Calculations on the reaction Al(CH3)3(g) + H* → Al(CH3)2* + CH4(g) (exchange with a surface group; the two bonds swap partners) at a surface C atom on (000-1) face of 4H-SiC terminated by hydrogen (slab area 0.98 nm² per cell) with r2SCAN+rVV10 yield a saddle-point distance R(Al···C) of the bond formed in the reaction of 2.20 Å, a saddle-point distance R(C···H) of the bond formed in the reaction of 1.53 Å, a saddle-point distance R(Al···C) of the bond broken in the reaction of 2.11 Å, a saddle-point distance R(C···H) of the bond broken in the reaction of 1.46 Å and a lower limit for the imaginary reaction-coordinate frequency of the activated complex of 1353 cm-1. With r2SCAN+rVV10, we obtain for the reaction AlMe* → Al* + Me* (further dissociation; following AlMe3 → AlMe2* + Me* and then AlMe2* → AlMe* + Me*; the grafted Al is bonded to four Mo of the surface) on clean molybdenum (110) surface (periodic surface cell, 1.12 nm²) a transition-state interatomic distance of the Al–C bond broken in the reaction of 2.14 Å and a lower bound on the size of the imaginary frequency along the reaction coordinate at the TS of 72 cm-1.